Computed values

An O atom (bonded to H and C, and to Hf of the surface) of intact adsorbed HCOOH on bare monoclinic-phase HfO2 (-111) substrate (at a coverage of 0.76/nm²) was studied in PBEsol ΔSCF on r2SCAN+rVV10 geometries (remark: its lab check passed, but had no case like this; at best metastable, as a reacted form is lower), where its O 1s binding energy (referenced to the vacuum level of the adsorbate-free surface, calibrated to one measured line) equals 538.27 eV and its E_B(O 1s) − E_B(substrate O 1s) equals 2.61 eV.
A surface O atom (bonded to H and Al, and to Al of the adsorbate; 0.5 Å below the adsorbate-free surface's top heavy atom) beside intact adsorbed AlMeCl2 on a-Al2O3 functionalized with OH at 7.2 groups/nm² (at a coverage of 0.90/nm²) was studied in r2SCAN ΔSCF on r2SCAN+rVV10 geometries (remark: its lab check passed, but had no case like this; one small patch, and a learned potential made the glass; the surface is metastable, as it has a lower form), where its O 1s binding energy (referenced to the vacuum level of the adsorbate-free surface, calibrated to one measured line) equals 538.18 eV, its E_B(O 1s) − E_B(substrate O 1s) equals 2.15 eV, its initial-state part of BE(O 1s) − BE(substrate O 1s) equals 1.33 eV and its ΔBE_final(O 1s) vs. substrate peak equals 0.82 eV.
Within PBEsol ΔSCF on r2SCAN+rVV10 geometries, an O atom (bonded to H and C; donating an H bond to O) of intact adsorbed acetic acid on Ru(0001)-(2×2) with 0.25 ML of O in hcp sites (at a coverage of 0.99/nm²) is found to have a BE(O 1s) relative to the Fermi edge with single-line experimental calibration of 533.20 eV.
An O atom (bonded to 2 Si at 1.60 to 1.63 Å with an angle of 148°; 4.4 Å into the amorphous SiO2 from the electrode's outer plane) in a stack of TiN(001)/a-HfO2/a-SiO2/TiN(001) with 1.7 nm⁻² of excess O was studied in r2SCAN ΔSCF (remark: atoms' shifts narrowly missed their lab check; one small model of the interface; the oxide's binding energies are probably too high), where its O 1s XPS peak position in binding energy (E_F = 0, calibrated to one measured peak) equals 533.20 eV.
An O atom (in C3H9O3Si; bonded to C and Si; one of 2 alike) of the adsorbed product of the step O-H* + SiPh(OMe)3 → O-Si(OMe)3* + C6H6 on a-SiO2 functionalized with OH at 4.1 groups/nm² (at a coverage of 0.69/nm²) was studied in r2SCAN ΔSCF on r2SCAN+rVV10 geometries (remark: its lab check passed, but had no case like this; one small patch, and a learned potential made the glass; the surface is metastable, as it has a lower form; the product may have lower forms), where its O 1s binding energy (referenced to the vacuum level of the adsorbate-free surface, calibrated to one measured line) equals 538.18 eV, its E_B(O 1s) − E_B(substrate O 1s) equals -0.02 eV, its initial-state part of BE(O 1s) − BE(substrate O 1s) equals -0.37 eV and its ΔBE_final(O 1s) vs. substrate peak equals 0.35 eV.
An O atom (bonded to C) of intact adsorbed CO on O-covered Mo(110) (0.50 ML, threefold sites, 2×1) (at a coverage of 0.89/nm²) was studied in PBEsol ΔSCF on r2SCAN+rVV10 geometries, where its BE(O 1s) relative to the Fermi edge with single-line experimental calibration equals 531.42 eV.
Within PBEsol ΔSCF on HSE06 geometries, the mean line of the regular O atoms inside the amorphous SiO2 in a stack of model 2 of the amorphous SiO2/amorphous InGaZnO4 heterostructure (remark: one small model of the interface; includes this model's interface dipole) is found to have an O 1s BE vs. amorphous InGaZnO4 VBM (calibrated to one measured line) of 530.80 eV.
The mean line of the regular O atoms inside the amorphous Al2O3 in a stack of amorphous Al2O3 film on amorphous In3GaZn2O8 was studied in PBEsol ΔSCF on HSE06 geometries (remark: one small model of the interface; includes this model's interface dipole), where its O 1s BE vs. amorphous In3GaZn2O8 VBM (calibrated to one measured line) equals 529.86 eV.